DFT results

ZrFe4Au [F-43m, no. 216] by OFR2 → density of states within about 0.4 eV of the Fermi level 0.804 states/eV per atom, spin polarisation near the Fermi level -44.04 %, largest spin moment on one atom 2.354 μB